Simulation summary

| Crystal | Case | Method | Remark | Isotropic ¹¹⁵In hyperfine coupling [MHz] | Principal ¹¹⁵In hyperfine value (smallest in size) [MHz] | Principal ¹¹⁵In hyperfine value (middle in size) [MHz] | Principal ¹¹⁵In hyperfine value (largest in size) [MHz] |
|---|---|---|---|---|---|---|---|
| a-InGaZnO₄ | In atom (neighbours O at 2.08, 2.09, 2.17, 2.22, 2.25 and 2.29 Å; nearest metal Zn at 3.13 Å; 5.13 Å from the defect) at interstitial H (charge 0; as H on metal; nearest metals Zn at 1.7 Å, Zn at 1.7 Å, Ga at 3.1 Å, Ga at 3.2 Å and Zn at 3.4 Å) | HSE06 on r2SCAN geometries | a learned potential made the glass; the structure isn't a minimum in HSE06; this method's Ga and In couplings were 30 to 70% too small in two measured radicals; the isotropic part lacks core polarization; this form is never the stable one in HSE06 | -20.0 | -19.4 | -20.1 | -20.4 |